{"compound": "WMo3N2", "space_group": "Imm2", "system": "+3% biaxial strain in the (001) plane, other dimensions held", "method": "PBEsol", "mean distance to the nearest neighbour [Å]": 2.102, "shortest distance from W to its first shell of neighbours [Å]": 2.091, "longest distance from W to its first shell of neighbours [Å]": 2.165}
{"compound": "Al2SeS", "space_group": "R3m", "system": "+2.4% biaxial strain in the (0001) plane, other dimensions held", "method": "PBE+D3(BJ)", "mean distance to the nearest neighbour [Å]": 2.408, "shortest distance from Al to its first shell of neighbours [Å]": 2.364, "longest distance from Al to its first shell of neighbours [Å]": 2.571}